Simulation summary

FePt6Au in P4/mmm
functional: PBEsol
remark: doubtful
DOS near E_F (about ±0.2 eV): 0.913 states/eV per atom
spin polarisation near the Fermi level: -13.51 %
MAE per atom (> 0 for easy axis): 0.224 meV/atom
MAE per unit volume (positive for easy-axis anisotropy): 2.409 MJ/m³

monoclinic SrGe5Te6 in #12
functional: PET-OMat-S (machine-learned potential)
average volume per atom: 29.6 Å³ per atom

tetragonal BaSr2Ti3O9 in #123, +1% biaxial strain in the (100) plane
functional: PBEsol
wavenumber of the lowest-lying optical phonon at the Brillouin zone centre (negative if imaginary): -171.8 cm⁻¹
mean electronic dielectric constant ε_∞: 6.535
n_avg (long-wavelength limit, mean over directions): 2.556

monoclinic Sr2WTiO6 in #12
functional: TM
DOS near E_F (about ±0.2 eV): 0.293 states/eV per atom

hexagonal TlHF2 in #194
functional: mBJ
hole conductivity effective mass (directional harmonic mean): 3.759 mₑ

trigonal SrFe2Se6 in #162, at 1.5 GPa
functional: PBEsol+DMFT
calculated VBM–CBM gap: 0.00 eV

tetragonal Au2In4Sn in #107, -1.2% uniaxial strain along [001]
functional: r²SCAN
average volume per atom: 23.3 Å³ per atom

Ta5Rh in Cmmm, +2% uniaxial strain along [100]
functional: LDA
remark: doubtful: the average over energy may be far from the value at the Fermi level itself, and can even change the other way
DOS near E_F (about ±0.2 eV): 0.719 states/eV per atom

MgSn2As2 in Cmc21, +2% uniaxial strain along [100]
functional: PBEsol
remark: doubtful
strain-induced change in total energy: 1.507 meV/atom

monoclinic Cd2SnS3 in #12, C2/m order
functional: MACE-MPA-0 (machine-learned potential)
ΔH_f: -0.47 eV atom⁻¹

rhombohedral PtFe in #166
functional: LDA
total magnetic moment per atom: 1.57 μ_B/atom
experiment: PtFe (L1_0, P4/mmm): saturation moment per atom 1.7 μB (approximate value, magnetometry)

monoclinic Pd2AlSn in #14
functional: PBEsol
average volume per atom: 17.1 Å³ per atom